Simulation summary

[RPA@PBEsol] CsCl-type iron monoaluminide (remark: doubtful: it includes the strain energy of another functional's geometry): total-energy difference E − E_Pnma = -41.77 meV per atom
[BEEF-vdW] VNiGe (space group P-62m) (remark: doubtful: it includes the strain energy of another functional's geometry): total-energy difference E − E_Pnma = 13.46 meV per atom
[OFR2] Rh₂Ta (space group No. 63) (remark: doubtful: it includes the strain energy of another functional's geometry): total-energy difference E − E_Pnma = 29.24 meV per atom
[r2SCAN+rVV10] beta-SnSe (space group Cmcm): total-energy difference E − E_Pnma = 15.62 meV per atom
[vdW-DF3-opt1] ZrGe (zirconium monogermanide) (space group No. 216) (remark: doubtful: it includes the strain energy of another functional's geometry): total-energy difference E − E_Pnma = 1106 meV per atom
[optPBE-vdW] MoSiZr (space group No. 139) (remark: doubtful: it includes the strain energy of another functional's geometry): total-energy difference E − E_Pnma = 72.99 meV per atom
[LDA] WP (tungsten phosphide) (space group No. 109) (remark: doubtful: it includes the strain energy of another functional's geometry): total-energy difference E − E_Pnma = 8.27 meV per atom
[rSCAN] CoTa (space group No. 71) (remark: doubtful: it includes the strain energy of another functional's geometry): total-energy difference E − E_Pnma = 50.06 meV per atom
[PBEsol] AuSnZr (space group No. 186): total-energy difference E − E_Pnma = 3.80 meV per atom
[MACE-MPA-0 (machine-learned potential)] RuSiZr (space group No. 44): total-energy difference E − E_Pnma = 248.7 meV per atom
[optB88-vdW] CsCl-type GaIr: total-energy difference E − E_Pnma = -67.80 meV per atom
[PET-OMAD-S (machine-learned potential)] PdGe (palladium monogermanide) (space group No. 216): total-energy difference E − E_Pnma = 586.9 meV per atom